crystal; space group; method; remark; enthalpy of mixing ΔH_mix from the Cmcm end members Cs₂CdPb and Rb₂CdPb [meV per atom]
CsRbCdPb; Ama2, no. 40; HSE12s; doubtful: it includes the strain energy of another functional's geometry; 0.272